## Be2SnSiSbAs3 [P1]
PBEsol results
calculated energy gap: 0.21 eV

## Ga2PAs [P21/m], (010) surface, 5.9 Å film
HSE12 results
remark: doubtful: it includes the strain energy of another functional's geometry
surface energy σ: 0.89 J/m2